r²SCAN + a Boltzmann size-effect model run on η2-CuAl in C2/m, (111) top surface, current along [1-10], single crystal with fully diffuse surfaces (remark: not checked against measurements; its bulk resistivity comes from a calculation that missed its lab check) finished: resistivity at 295 K for a film thickness of 5 nm = 20.2 uOhm cm, resistivity at 295 K for a film thickness of 10 nm = 13.2 uOhm cm, resistivity at 295 K for a film thickness of 20 nm = 9.42 uOhm cm
r²SCAN + a Boltzmann size-effect model run on D022 Pd3Ta in I4/mmm, monocrystalline with (001) top facet, current flow along [100], zero surface specularity (remark: not checked against measurements; its bulk resistivity comes from a calculation that missed its lab check) finished: resistivity at 295 K for a film thickness of 5 nm = 20.2 uOhm cm, resistivity at 295 K for a film thickness of 10 nm = 15.1 uOhm cm, resistivity at 295 K for a film thickness of 20 nm = 12.1 uOhm cm
r²SCAN + a Boltzmann size-effect model run on rock-salt ZrN in Fm-3m, (110) top surface, current along [1-10], single crystal with fully diffuse surfaces (remark: not checked against measurements; its bulk resistivity comes from a calculation that missed its lab check; the phonons aren't converged) finished: resistivity at 295 K for a film thickness of 5 nm = 22.3 uOhm cm, resistivity at 295 K for a film thickness of 10 nm = 17.9 uOhm cm, resistivity at 295 K for a film thickness of 20 nm = 15.9 uOhm cm
r²SCAN + a Boltzmann size-effect model run on AlPdLi2 in F-43m, monocrystalline with (110) top facet, current flow along [1-10], zero surface specularity (remark: not checked against measurements; its bulk resistivity comes from a calculation that missed its lab check) finished: resistivity at 295 K for a film thickness of 5 nm = 12.8 uOhm cm, resistivity at 295 K for a film thickness of 10 nm = 10.4 uOhm cm, resistivity at 295 K for a film thickness of 20 nm = 8.93 uOhm cm
PBEsol + a Boltzmann size-effect model run on Pd5AgP in P4/mmm, averaged over orientations, single crystal with fully diffuse surfaces (remark: not checked against measurements; its bulk resistivity comes from a calculation that missed its lab check) finished: resistivity at 295 K for a film thickness of 5 nm = 20.8 uOhm cm, resistivity at 295 K for a film thickness of 10 nm = 15.3 uOhm cm, resistivity at 295 K for a film thickness of 20 nm = 12.3 uOhm cm, resistivity at 295 K for a film thickness of 50 nm = 10.4 uOhm cm
r²SCAN+SOC + a Boltzmann size-effect model run on InCuPt2 in P4/mmm, orientation-averaged, single crystal, diffuse surface scattering (p = 0) (remark: not checked against measurements; its bulk resistivity comes from a calculation that missed its lab check) finished: resistivity at 295 K for a film thickness of 5 nm = 24.0 uOhm cm, resistivity at 295 K for a film thickness of 10 nm = 16.8 uOhm cm, resistivity at 295 K for a film thickness of 20 nm = 12.9 uOhm cm, resistivity at 295 K for a film thickness of 50 nm = 10.3 uOhm cm
r²SCAN + a Boltzmann size-effect model run on Cu2Al3 in P-3m1, (10-11) top surface, current in that plane and perpendicular to [-12-10], single crystal with fully diffuse surfaces (remark: not checked against measurements; its bulk resistivity comes from a calculation that missed its lab check) finished: resistivity at 295 K for a film thickness of 5 nm = 23.4 uOhm cm, resistivity at 295 K for a film thickness of 10 nm = 15.4 uOhm cm, resistivity at 295 K for a film thickness of 20 nm = 11.1 uOhm cm
r²SCAN + a Boltzmann size-effect model run on Ni2B in I4/mcm, monocrystalline with (001) top facet, current flow along [100], zero surface specularity (remark: not checked against measurements; its bulk resistivity comes from a calculation that missed its lab check) finished: resistivity at 295 K for a film thickness of 5 nm = 15.9 uOhm cm, resistivity at 295 K for a film thickness of 10 nm = 13.2 uOhm cm, resistivity at 295 K for a film thickness of 20 nm = 11.4 uOhm cm
r²SCAN + a Boltzmann size-effect model run on CsCl-type CuSc, (001)-oriented single crystal, current in the (001) plane at 90° to [100], completely diffuse boundary scattering at the surfaces (remark: not checked against measurements; its bulk resistivity comes from a calculation that missed its lab check) finished: resistivity at 295 K for a film thickness of 5 nm = 27.7 uOhm cm, resistivity at 295 K for a film thickness of 10 nm = 25.2 uOhm cm, resistivity at 295 K for a film thickness of 20 nm = 23.8 uOhm cm
r²SCAN + a Boltzmann size-effect model run on MgAg2In in Fm-3m, averaged over orientations, single crystal with fully diffuse surfaces (remark: not checked against measurements; its bulk resistivity comes from a calculation that missed its lab check; the lattice has imaginary phonons at 295 K in one or more functionals) finished: resistivity at 295 K for a film thickness of 5 nm = 17.0 uOhm cm, resistivity at 295 K for a film thickness of 10 nm = 11.9 uOhm cm, resistivity at 295 K for a film thickness of 20 nm = 9.05 uOhm cm, resistivity at 295 K for a film thickness of 50 nm = 7.20 uOhm cm
r²SCAN + a Boltzmann size-effect model run on SnP in I4mm, monocrystalline with (110) top facet, current flow along [1-11], zero surface specularity (remark: not checked against measurements; its bulk resistivity comes from a calculation that missed its lab check) finished: resistivity at 295 K for a film thickness of 5 nm = 71.5 uOhm cm, resistivity at 295 K for a film thickness of 10 nm = 54.5 uOhm cm, resistivity at 295 K for a film thickness of 20 nm = 43.7 uOhm cm
r²SCAN + a Boltzmann size-effect model run on NaCl-type ZrP, (110)-oriented single crystal, current in the (110) plane at 90° to [1-10], completely diffuse boundary scattering at the surfaces (remark: not checked against measurements; its bulk resistivity comes from a calculation that missed its lab check) finished: resistivity at 295 K for a film thickness of 5 nm = 33.4 uOhm cm, resistivity at 295 K for a film thickness of 10 nm = 30.5 uOhm cm, resistivity at 295 K for a film thickness of 20 nm = 29.1 uOhm cm